Computed values

Task: estimate the rVV10 result for an ultrathin sheet of TiS2 (space group P63/mmc) (2 layers).
Answer: electron affinity 6.19 eV

Task: estimate the r2SCAN+rVV10 result for an ultrathin sheet of ordered Sb2Se1.5Te1.5 (space group P2/m) (1 layer).
Answer: ionization energy 5.15 eV

Task: estimate the DFT-PBEsol result for a (11-20)-oriented NiAs-type CrSb surface (3.9 Å film) (remark: doubtful).
Answer: spin polarisation near the Fermi level 74.52 %

Task: estimate the DFT (r2SCAN) result for LiBaF3 (space group Pm-3m).
Answer: lattice constant a 3.975 Å
In the lab, it shows a = 3.996 Å (inverse cubic perovskite, X-ray powder diffraction).